Simulation summary

Calculations on Cd₅Hg₇S₁₀Se₂ [Pm] with r2SCAN yield a crystal density of 6.398 g/cc, an avg. NN distance r_NN of 2.565 Å, an a-axis lattice constant of 7.286 Å, a unit cell dimension b of 4.219 Å, a c lattice constant of 20.78 Å and a conventional unit cell angle β of 96.67 °. Calculations on Ta₂Mo₂Se₅Te₃ [P1] with TM yield an electronic density of states near the Fermi level (within about 0.4 eV) of 0.400 states/eV per atom. With rVV10, we obtain for a two-dimensional crystal of Pb₃CdSSe₃ [Imm2] (1L nanosheet) (remark: doubtful) an electron effective mass of 0.24 mₑ. With PBEsol, we obtain for NiRu₇ [P6̄m2] an average volume per atom of 13 Å^3/atom.